Computed values

r2SCAN meta-GGA run on β-TaRu finished: heat of formation = -0.31 eV per atom
optB86b-vdW run on tetragonal Cd2 Mn1 S3 (I-4m2) (remark: doubtful: it includes the strain energy of another functional's geometry) finished: heat of formation = -0.67 eV per atom
DFT (PBE) run on trigonal Al1 As1 Ga1 N1 (P3m1) finished: heat of formation = -0.21 eV per atom
SevenNet-0 (machine-learned potential) run on trigonal Bi2 Mn1 V1 (P-3m1) finished: heat of formation = 0.28 eV per atom
DFT (PBE) run on MnAl3O6 (R3) (remark: doubtful: it includes the strain energy of another functional's geometry) finished: heat of formation = -2.64 eV per atom
MACE-MPA-0 (machine-learned potential) run on In7P3Sb4 (Imm2) finished: heat of formation = -0.14 eV per atom
DFT-LDA run on cubic Al1 Mo1 Ni2 (Fm-3m) finished: heat of formation = -0.22 eV per atom
r²SCAN+rVV10 run on rhombohedral C3 Ge4 Si4 Sn3 (R3m) finished: heat of formation = 0.41 eV per atom
MACE-MPA-0 (machine-learned potential) run on trigonal Ge1 Hf1 O8 Si2 (P3m1) finished: heat of formation = -2.69 eV per atom
DFT-LDA run on hexagonal Nb1 S2 (P6_3/mmc) finished: heat of formation = -1.27 eV per atom [lab value: Nb1 S2 (phase not stated): formation enthalpy = -356 kJ/mol (298.15 K)]
SevenNet-l3i5+D3(BJ) (machine-learned potential) run on Li2LuBiS4 (C2/m) finished: heat of formation = -1.43 eV per atom
rSCAN run on monoclinic ordered Sn0.5Si2.5Ge2C (Cm) (remark: doubtful: it includes the strain energy of another functional's geometry) finished: heat of formation = 0.23 eV per atom
DFT-LDA run on trigonal C2 Cr3 N4 Ti3 (P3m1) finished: heat of formation = -1.11 eV per atom
MACE-MPA-0+D3(BJ) (machine-learned potential) run on MgLu2S4 thiospinel, relaxed from Fd-3m finished: heat of formation = -2.02 eV per atom
PBE+D3(BJ) run on trigonal ordered SnS0.5SeTe0.5 (P-3m1) finished: heat of formation = -0.17 eV per atom
DFT-LDA run on tetragonal La3 Si2 (P4/mbm) finished: heat of formation = -0.64 eV per atom
PBE+D3(BJ) run on monoclinic ordered TlGaS1.5Se0.5 (Pm) (remark: doubtful: it includes the strain energy of another functional's geometry) finished: heat of formation = -0.41 eV per atom
AM05 run on monoclinic Be1 Hg2 O5 Zn2 (C2/m) finished: heat of formation = -0.99 eV per atom
rev-vdW-DF2 run on W2Sn2Se7Te (P3m1) finished: heat of formation = -0.17 eV per atom
MACE-MPA-0 (machine-learned potential) run on tetragonal I2 K1 Tl1 (P4/mmm) finished: heat of formation = -1.16 eV per atom
DFT-LDA run on trigonal Bi2 Ge1 S7 Sb2 (P3m1) (remark: doubtful: it includes the strain energy of another functional's geometry) finished: heat of formation = -0.37 eV per atom
PET-MAD-S 1.6 (machine-learned potential) run on tetragonal N1 Si1 Ti1 (I-4m2) finished: heat of formation = -0.59 eV per atom
DFT (PBE) run on tetragonal B8 Co8 Lu1 Y1 (P-4m2) finished: heat of formation = -0.52 eV per atom
PET-MAD-S 1.6 (machine-learned potential) run on monoclinic ordered CdS0.75Te0.25 (Cm) finished: heat of formation = -0.73 eV per atom
r2SCAN meta-GGA run on tetragonal Bi1 O6 Pb2 Ta1 (P4/mmm) finished: heat of formation = -1.62 eV per atom
RPBE run on trigonal Br2 K1 Tl1 (P-3m1) finished: heat of formation = -1.37 eV per atom
DFT (PBEsol) run on trigonal Cr1 N2 Ru1 (P3m1) (remark: doubtful: it includes the strain energy of another functional's geometry) finished: heat of formation = -0.17 eV per atom
DFT-LDA run on Hf2Ni2GeSi3 (Pm) (remark: doubtful: it includes the strain energy of another functional's geometry) finished: heat of formation = -0.47 eV per atom
r2SCAN meta-GGA run on Sr2NbTiO6 (P4/mmm) finished: heat of formation = -3.33 eV per atom
DFT-LDA run on trigonal ordered Ga0.5Al1.5BN3 (P3m1) finished: heat of formation = -1.15 eV per atom
RPBE run on wolframite-type ScTaO4 (P2/c) (remark: doubtful: it includes the strain energy of another functional's geometry) finished: heat of formation = -3.17 eV per atom
LAK run on D022 TiAl3 (remark: doubtful: it includes the strain energy of another functional's geometry) finished: heat of formation = -0.43 eV per atom [lab value: formation enthalpy = -34 kcal/mol]